Q: What does LDA give for the palladium gold antimonide PdAuSb (P4/nmm)?
A: The volume is 20.1 Å³/atom.

Q: What does MACE-MPA-0 (machine-learned potential) give for RuIn3 intermetallic (P4_2/mnm) (+1.2% (001) biaxial strain)?
A: The volume is 23.0 Å³/atom.